formula; case; theory; remark; result
amorphous In-Ga oxide (In:Ga = 2:1); O atom (bonded to 2 In and 1 Ga at 1.87 to 2.14 Å) (the higher in coupling of 2 such), defect-free, quenched sample 8; r2SCAN; "such values missed their lab check; a learned potential made the glass"; "¹⁷O QCC (C_Q) 3.92 MHz; asymmetry η_Q of the quadrupole coupling tensor 0.63"
amorphous phase of InGaZnO4 (270 K/ps quench); "O atom (bonded to 1 In, 1 Ga and 2 Zn; 3.97 Å from the defect) at an O vacancy holding one H (charge -1; as H on metal; the missing O was bonded to 1 In, 1 Ga and 2 Zn; nearest metals Ga at 1.7 Å, Zn at 1.9 Å, In at 2.1 Å, Zn at 2.2 Å and Zn at 3.4 Å)"; LAK on r²SCAN geometries; "such values missed their lab check; a learned potential made the glass; metals trap two of the electrons, and in HSE06 such forms are almost never as stable as charge +1"; ¹⁷O QCC (C_Q) -2.51 MHz
amorphous In-Ga-Zn-O (In:Ga:Zn = 2:3:1); "O atom (bonded to 1 In, 2 Ga and 1 Zn; 3.92 Å from the defect) at interstitial H (charge -1; as a hydroxyl; nearest metals Zn at 2.2 Å, In at 2.4 Å, In at 2.6 Å, In at 2.8 Å and Ga at 3.3 Å)"; LAK on r²SCAN geometries; "such values missed their lab check; a learned potential made the glass; metals trap two of the electrons, and in HSE06 such forms are almost never as stable as charge +1"; ¹⁷O QCC (C_Q) 2.30 MHz
amorphous In-Ga-Zn-O (In:Ga:Zn = 4:1:1); "O atom (bonded to 1 In, 1 Ga and 1 Zn; 3.85 Å from the defect) at an O vacancy (charge 0; the missing O was bonded to 2 In, 1 Ga and 1 Zn; nearest metals Zn at 1.7 Å, Ga at 2.0 Å, In at 2.4 Å, In at 2.6 Å and Ga at 3.2 Å)"; LAK on r²SCAN geometries; "such values missed their lab check; a learned potential made the glass"; ¹⁷O QCC (C_Q) 4.71 MHz
amorphous gallium zinc oxide with an atomic Ga:Zn ratio of 2:1; "O atom (bonded to 2 Ga and 1 Zn; 3.03 Å from the defect) at an O vacancy (charge +2; the missing O was bonded to 2 Ga and 1 Zn; nearest metals Zn at 1.8 Å, Ga at 2.1 Å, Ga at 2.6 Å, Zn at 3.0 Å and Ga at 3.3 Å)"; HSE06 on r²SCAN geometries; "such values missed their lab check; a learned potential made the glass"; ¹⁷O QCC (C_Q) 6.16 MHz
amorphous gallium zinc oxide with an atomic Ga:Zn ratio of 1:1; "O atom (bonded to 1 Ga and 2 Zn; 3.50 Å from the defect) at an O vacancy with one H 2.2 Å away (charge -1; as H on metal; the missing O was bonded to 1 Ga and 3 Zn; the metals nearest to the vacant site are Zn at 1.5 Å, Zn at 1.9 Å, Zn at 2.1 Å, Ga at 2.3 Å and Ga at 3.4 Å)"; r2SCAN; "such values missed their lab check; a learned potential made the glass; the structure isn't a minimum in HSE06; metals trap two of the electrons"; "¹⁷O QCC (C_Q) 4.26 MHz; asymmetry η_Q of the quadrupole coupling tensor 0.64"
amorphous In-Ga-Zn-O (In:Ga:Zn = 1:1:4); "O atom (bonded to 1 Ga and 3 Zn; 2.69 Å from the defect) at an O vacancy holding one H (charge +1; as H on metal; the missing O was bonded to 2 Ga and 2 Zn; nearest metals Ga at 1.8 Å, Ga at 1.9 Å, Zn at 2.5 Å, Zn at 2.7 Å and Zn at 3.3 Å)"; HSE06 on r²SCAN geometries; "such values missed their lab check; a learned potential made the glass; includes a lasting rearrangement of the glass"; ¹⁷O QCC (C_Q) -1.78 MHz
amorphous gallium zinc oxide with an atomic Ga:Zn ratio of 5:1; O atom (bonded to 2 Ga and 1 Zn at 1.85 to 2.02 Å), defect-free, quenched sample 8; HSE06 on r²SCAN geometries; "such values missed their lab check; a learned potential made the glass"; ¹⁷O QCC (C_Q) 5.64 MHz
amorphous indium gallium oxide with an atomic In:Ga ratio of 1:2; "O atom (bonded to 2 In and 1 Ga; 3.75 Å from the defect) at an O vacancy holding one H (charge +1; as H on metal; the missing O was bonded to 2 Ga; nearest metals Ga at 1.8 Å, Ga at 2.0 Å, Ga at 2.7 Å, In at 3.3 Å and In at 3.6 Å)"; r2SCAN; "such values missed their lab check; a learned potential made the glass"; "¹⁷O QCC (C_Q) 5.38 MHz; asymmetry η_Q of the quadrupole coupling tensor 0.08"
amorphous indium zinc oxide with an atomic In:Zn ratio of 1:5; "O atom (bonded to 1 In and 3 Zn; 3.00 Å from the defect) at interstitial H (charge -1; as H on metal; nearest metals In at 1.8 Å, Zn at 1.8 Å, Zn at 2.8 Å, Zn at 2.9 Å and Zn at 3.0 Å)"; r2SCAN; "such values missed their lab check; a learned potential made the glass; usually not the lowest form at this charge"; "¹⁷O QCC (C_Q) 2.11 MHz; asymmetry η_Q of the quadrupole coupling tensor 0.39"
amorphous In-Ga-Zn oxide (In:Ga:Zn = 3:1:1); O atom (bonded to 3 In and 1 Ga at 1.90 to 2.26 Å), defect-free, quenched sample 6; HSE06 on r²SCAN geometries; "such values missed their lab check; a learned potential made the glass"; ¹⁷O QCC (C_Q) -1.62 MHz
amorphous gallium zinc oxide with an atomic Ga:Zn ratio of 1:2; "O atom (bonded to 1 Ga and 3 Zn; 3.32 Å from the defect) at interstitial H (charge -1; as a hydroxyl; nearest metals Zn at 2.4 Å, Zn at 2.5 Å, Ga at 2.6 Å, Zn at 2.7 Å and Ga at 3.2 Å)"; HSE06 on r²SCAN geometries; "such values missed their lab check; a learned potential made the glass; the structure isn't a minimum in HSE06; metals trap two of the electrons, and in HSE06 such forms are almost never as stable as charge +1; includes a lasting rearrangement of the glass"; ¹⁷O QCC (C_Q) -2.92 MHz
In2O3 with an amorphous structure; "O atom (bonded to 3 In; 3.34 Å from the defect) at an O vacancy (charge +2; the missing O was bonded to 4 In; nearest metals In at 2.1 Å, In at 2.3 Å, In at 2.6 Å, In at 2.7 Å and In at 3.3 Å)"; LAK on r²SCAN geometries; "such values missed their lab check; a learned potential made the glass"; ¹⁷O QCC (C_Q) 3.79 MHz
amorphous In-Ga-Zn oxide (In:Ga:Zn = 1:2:1); O atom (bonded to 1 In and 2 Ga at 1.86 to 2.18 Å), defect-free, quenched sample 5; HSE06 on r²SCAN geometries; "such values missed their lab check; a learned potential made the glass"; ¹⁷O QCC (C_Q) 5.79 MHz
amorphous In-Zn oxide (In:Zn = 2:1); O atom (bonded to 3 In and 1 Zn at 2.01 to 2.23 Å), defect-free, quenched sample 4; HSE06 on r²SCAN geometries; "such values missed their lab check; a learned potential made the glass"; ¹⁷O QCC (C_Q) 2.28 MHz
amorphous In-Ga-Zn oxide (In:Ga:Zn = 10:1:1); "O atom (bonded to 2 In and 1 Zn; 3.92 Å from the defect) at an O vacancy (charge +2; the missing O was bonded to 4 In; nearest metals In at 2.1 Å, In at 2.2 Å, In at 2.5 Å, In at 2.6 Å and Zn at 3.4 Å)"; HSE06 on r²SCAN geometries; "such values missed their lab check; a learned potential made the glass"; ¹⁷O QCC (C_Q) 4.93 MHz